{"formula": "am-InGaZnO4", "case": "O atom (bonded to 1 Ga and 2 Zn; 3.26 Å from the defect) at an O vacancy (charge +2; the missing O was bonded to 1 Ga and 2 Zn; nearest metals Zn at 1.9 Å, Ga at 2.1 Å, Zn at 2.6 Å, Zn at 2.8 Å and Zn at 3.3 Å)", "xc": "LAK on r2SCAN geometries", "remark": "such values missed their lab check; a learned potential made the glass", "quadrupole coupling C_Q of ¹⁷O [MHz]": 4.38}
{"formula": "amorphous InGaZnO_x (In/Ga/Zn molar ratio 1/1/2)", "case": "O atom (bonded to 2 In, 1 Ga and 1 Zn; 3.37 Å from the defect) at interstitial H (charge -1; as a hydroxyl; nearest metals Zn at 2.3 Å, Zn at 2.3 Å, Ga at 2.5 Å, Ga at 2.8 Å and In at 3.0 Å)", "xc": "LAK on r2SCAN geometries", "remark": "such values missed their lab check; a learned potential made the glass; metals trap two of the electrons, and in HSE06 such forms are almost never as stable as charge +1", "quadrupole coupling C_Q of ¹⁷O [MHz]": 2.21}
{"formula": "amorphous InZnO_x (In/Zn = 1/3)", "case": "O atom (bonded to 4 Zn; 3.58 Å from the defect) at interstitial H (charge +1; as a hydroxyl; nearest metals Zn at 2.5 Å, Zn at 2.5 Å, Zn at 2.5 Å, Zn at 2.6 Å and Zn at 2.7 Å)", "xc": "LAK on r2SCAN geometries", "remark": "such values missed their lab check; a learned potential made the glass", "quadrupole coupling C_Q of ¹⁷O [MHz]": 2.49}
{"formula": "amorphous InGaZnO_x (In/Ga/Zn molar ratio 2/1/1)", "case": "O atom (bonded to 2 In, 1 Ga and 1 Zn; 2.49 Å from the defect) at interstitial H (charge -1; as a hydroxyl; nearest metals Ga at 2.4 Å, Zn at 2.6 Å, Ga at 2.6 Å, Ga at 2.6 Å and In at 2.9 Å)", "xc": "LAK on r2SCAN geometries", "remark": "such values missed their lab check; a learned potential made the glass; the structure isn't a minimum in HSE06; metals trap two of the electrons, and in HSE06 such forms are almost never as stable as charge +1; includes a lasting rearrangement of the glass", "quadrupole coupling C_Q of ¹⁷O [MHz]": -2.78}